DFT results

At the r2SCAN+rVV10 level, a TiAlN2(001) [P4/mmm] [rock salt (100)]/MgO(100) [Fm-3m] junction shows a shortest distance across the interface of 2.06 angstrom and an interfacial dipole energy of 2.36 eV.
According to r2SCAN+rVV10, a Bi2O2S(021) [Pnnm]/CaZn2P2(0001) [P-3m1] junction has a work of separation of 0.678 J m-2, a shortest distance across the interface of 2.01 angstrom and an interfacial dipole energy of -0.706 eV.